Density: theory against experiment

ZnAl2Te4 (I-4): expt.: 4.95 g/cm³ (defect chalcopyrite, structure uncertain); 4.965 g/cm³ (chalcopyrite type, calculated from X-ray cell) | calculated: HSE06+D3 5.15 g/cm³; r²SCAN 4.81 g/cm³; PBEsol 4.986 g/cm³; HSEsol 4.99 g/cm³; r2SCANh 4.82 g/cm³; HSE06 4.8 g/cm³; r2SCAN+rVV10 4.91 g/cm³
tantalite-(Mn) (MnTa2O6): expt.: 8.1 g/cm³ (tantalite); 8.003 g/cm³ (manganotantalite, given as specific gravity) | calculated: r2SCAN+U 8 g/cm³
monazite-type PuPO4: expt.: 7.55 g/cm³ (monoclinic) | calculated: r2SCAN+U 7.59 g/cm³; r²SCAN 7.62 g/cm³
Ga2GeO5 (Pnnm): expt.: 4.98 g/cm³ | calculated: r2SCAN+rVV10 4.98 g/cm³; r²SCAN 4.94 g/cm³; r2SCANh 4.98 g/cm³; HSE06 4.92 g/cm³; r2SCAN+U 4.94 g/cm³; derived from the RPA on the volume (on r2SCAN's orbitals) 4.95 g/cm³